| crystal | space group | theory | calculated VBM–CBM gap [eV] |
|---|---|---|---|
| Cd₃TeS₂ | Fdd2 | HSE06 | 1.67 |
| Sr₂CoCuP₂ | P6̄m2 | HSE06 | 0.08 |
| KAu2AsS4 | I222 | HSE06 | 1.68 |
| ZnVF6 | P-1 | HSE06 | 3.27 |